Computed values

Calculations on the etch step *TiCl2 + *O + HF(g) + H2O(g) → *TiCl2-F + *O-H + H2O(g), where F is shared with Ti (HF splitting its H-F bond over TiCl2 and O, with H2O as the proton's relay) on chlorinated rutile TiO2(110), with 2.6 terminal Cl and 2.6 bridging Cl per nm² (at a site where one Ti atom starts bonded to O at 1.83, O at 1.84, O at 1.96, O at 2.01, Cl at 2.47, Cl at 2.50 Å, 1.15 nm² cell) with r2SCAN+rVV10 (remark: includes the strain of a crowded layer; sensitive to the slab's thickness) yield a ZPE correction to ΔE_coads of both molecules before reaction of 0.16 eV.